At the r2SCAN+rVV10 level, the reaction HfCp2Cl2 → Hf(C5H5)2Cl* + Cl* (HfCp2Cl2 = dichlorobis(cyclopentadienyl)hafnium) at a full inhibitor layer of acetylacetone (enol) (bound by Hacac → C5H7O2* + ½ H2; 2.5 per nm²) on pristine Ru(0001) (cell footprint 1.57 nm²) (remark: not checked against measurements; other bonds change too; the inhibitors move aside, over an unknown barrier) shows a reaction energy (from the separated reactants to the adsorbed products) of -0.51 eV.